crystal & symmetry & case & method & remark & result \\
\hline
low-density amorphous structure of InGaZnO4 at 4.75 grams per cubic centimetre & - & Zn atom (bonded to 4 O; 3.23 Å from the defect) at an O vacancy holding one H (charge +1; as H on metal; the missing O was bonded to 1 In and 2 Ga; nearest metals In at 2.0 Å, Ga at 2.7 Å, Ga at 2.9 Å, Zn at 3.2 Å and Zn at 3.3 Å) & LAK on r2SCAN geometries & such values missed their lab check; a learned potential made the glass; includes a lasting rearrangement of the glass; the sign means little, as η is near 1 & quadrupole coupling C_Q of ⁶⁷Zn 28.3 MHz \\
amorphous SiO2 with a methylated surface, used as a model of SiOCH, having 2.8 Si-CH3 and 1.4 OH per square nanometer & - & tris(tert-butoxy)(hydroxy)silane adsorbed, 1.45 nm² supercell & transition-state theory on r2SCAN+rVV10 & not checked against measurements; one patch of a glass that a learned potential made; the slab may have a lower form & Arrhenius activation energy of molecular desorption (250 °C) 0.99 eV; log10 of the prefactor of molecular desorption in s⁻¹ (250 °C) 19.9; log10 of the rate constant of molecular desorption in s⁻¹ (150 °C) 8.2; log10 of the rate constant of molecular desorption in s⁻¹ (250 °C) 10.4; log10 of the rate constant of molecular desorption in s⁻¹ (350 °C) 11.9; log10 of the rate constant of molecular desorption in s⁻¹ (450 °C) 13.0 \\
monoclinic HfO2 & P21/c & Ru on Hf's site & r2SCAN with HSE06 band edges & - & zero phonon line (electron capture at charge 0) 2.88 eV; relaxation energy (electron capture at charge 0) 0.82 eV; mean phonon energy (electron capture at charge 0) 74 meV; lower bound on the Huang Rhys factor (electron capture at charge 0) 11.0; classical barrier to nonradiative capture (electron capture at charge 0) 1.29 eV; emission width at 300 K (electron capture at charge 0) 0.61 eV \\
reaction Ru(C6H6)(chd)* + O* → Ru(cyclo[CCHCHCHCHCH])(chd)* + OH* on Ru(0001) & - & chd: 1,3-cyclohexadiene & harmonic transition-state theory on r2SCAN+rVV10//rev-vdW-DF2 & the same calculation in rev-vdW-DF2 missed its lab check on barriers & log10 of the forward rate constant in s⁻¹ (200 °C, per site at unit coverages) -2.6; log10 of the forward rate constant in s⁻¹ (300 °C, per site at unit coverages) 0.1; log10 of the forward rate constant in s⁻¹ (400 °C, per site at unit coverages) 2.0; log10 of the backward rate constant in s⁻¹ (300 °C, per site at unit coverages) -15.7 \\
reaction Mo(N(CH3)2)* → Mo* + N(CH3)2* on Mo(110) precovered with 10.7 O per nm² & - & surface cell area 1.12 nm² & harmonic transition-state theory on optB88-vdW//rev-vdW-DF2 & the same calculation in rev-vdW-DF2 missed its lab check on clean surfaces' barriers; the layer has a lower arrangement that the search missed; the barrier may be too high, as the path starts above the reactants' lowest state; the layer rearranges into a higher form than its reference, and a lower one may exist & log10 of the backward rate constant in s⁻¹ (300 °C, per site at unit coverages) 2.8 \\
Mo(CO)6 on 1 ML H-capped Si(110) (one H atop each top Si) & - & molecular adsorption, coverage 0.80 nm⁻² & r2SCAN+rVV10 & not checked against measurements & adsorption energy (negative if bound) -0.33 eV \\